Computed values

crystal	symmetry	case	functional	remark	result
Al3Y	P6_3/mmc, No. 194	Y_Al–V_Al defect complex	RPBE + transition-state theory with r2SCAN vibrations	the same calculation in r2SCAN missed its lab check on diffusion in compounds	base-10 logarithm of the c-axis defect diffusivity in cm²/s at 300 °C -14.0
SrCu2Ga	R-3m, No. 166	-	r2SCAN with spin–orbit coupling + Boltzmann transport	the same calculation in r2SCAN missed its lab check	ρa(673 K), phonon-limited 21.9 micro-ohm cm; electrical resistivity due to phonon scattering at 673 K, current along c 202 micro-ohm cm; direction-averaged phonon-limited resistivity at 673 K 31.2 micro-ohm cm
layered hexagonal (held flat) Al0.67Sc0.33N with Si on 18.8% of the cation sites and compensating vacancies on 6.25% of the cation sites	-	stress-free, one quasi-random Al20Sc16Si9N48 cell	r2SCAN meta-GGA	not checked against measurements	lattice parameter a 3.389 Å; cell parameter c 4.328 Å
gas-phase reaction e + AlOF2 → AlF2 + O⁺ + 2e	-	-	PBE0-D3(BJ)//ωB97X-D3(BJ)	not checked against measurements	thermochemical threshold Eth(0 K) 18.23 eV
monoclinic hafnium oxide	-	W_i defect, charge -1, spin 1/2, about C1 symmetry, nucleus: O with 4 Hf at 2.15 to 2.30 Å and 1 W at 2.28 Å, 2.28 Å from the atom with the most spin	HSE06 hybrid DFT	-	integrated p spin density inside the atomic PAW sphere 0.003 electrons
gaseous S2F10	-	name: disulfur decafluoride	ωB97M-V//ωB97X-D3(BJ)	-	F 2p weight in the hole orbital created by vertical ionization 65 %; S 3p weight in the hole orbital created by vertical ionization 20 %; S 3s weight in the hole orbital created by vertical ionization 9 %; share of the vertical-ionization hole orbital not accounted for by the isolated atoms' occupied shells 7 %; √⟨r²⟩ of the orbital emptied upon vertical ionization 1.8 Å
Al in place of one N atom in the top plane of the N-terminated ε-TaN(10-11) surface	-	optimized geometry has Al off its nominal site	rev-vdW-DF2	metastable, as the impurity lies lower away from the site	vertical position of Al above the clean surface's outermost atoms 0.91 Å; Al displacement from the ideal lattice site 1.98 Å; minimum Al–N interatomic distance 2.02 Å; net charge on aluminum (Bader partitioning) 0.40 e; greatest distance moved by a host atom 0.12 Å
HfCp(NMe2)3 adsorbed on amorphous InGaZnO4 with 6.9 OH per nm²	-	molecular adsorption, coverage 0.86 nm⁻²	r2SCAN+rVV10	one small patch, and a learned potential made the glass; the surface is metastable, as it has a lower form	closest bonding distance of adsorbate Hf to surface O 2.13 Å; closest bonding distance of adsorbate N to surface Ga 1.99 Å; d_min(H···N) for O-H···N hydrogen bonds donated by the surface 1.65 Å; maximum change in Hf–N bond length upon adsorption 0.268 Å; maximum change in C–N bond length upon adsorption 0.023 Å; maximum change in Hf–C bond length upon adsorption -0.020 Å
clean m-ZrO2(-111)	-	O atom (in HO2; bonded to O, and to 2 Zr of the surface) of reacted H2O2 (split into HO2 (on Zr) and H (on O)), surface coverage 0.75 nm⁻²	PBEsol ΔSCF on r2SCAN+rVV10 geometries	its lab check passed, but had no case like this; other products may be lower; less sure, as electrons probably drifted into a level that the hole pulls down	O 1s BE (vs. E_vac of the adsorbate-free surface, one-point calibration to experiment) 537.28 eV; EB(O 1s) − EB(substrate O 1s) 1.94 eV
gas-phase dissociative electron attachment e⁻ + Me2SO → CH3S(O)CH2⁻ + H	-	parent molecule: dimethyl sulfoxide	B2GP-PLYP-D3(BJ)//ωB97X-D3(BJ)	not checked against measurements	thermochemical threshold Eth(0 K) 2.65 eV
silicon	-	N_Si-Zn_Si pair, charge 0, spin 1/2, about Cs symmetry, nucleus: Si with 4 Si at 2.35 to 2.36 Å, 3.84 Å from the atom with the most spin, mean of 2 alike	DD-PBE0 on HSE06 geometries	the isotropic part lacks core polarization	²⁹Si isotropic hyperfine coupling constant -5.10 MHz; ²⁹Si dipolar hyperfine coupling T (A∥ = a_iso + 2T) -2.49 MHz
wurtzite Ga0.75Sc0.25N containing 12.5 at.% gadolinium relative to total cations	-	zero pressure, single Ga30Sc12Gd6N48 SQS realization, lowest switching path found with all atoms free to move independently, 48 f.u.	r2SCAN meta-GGA	not checked against measurements	ferroelectric switching energy barrier 65.3 meV per formula unit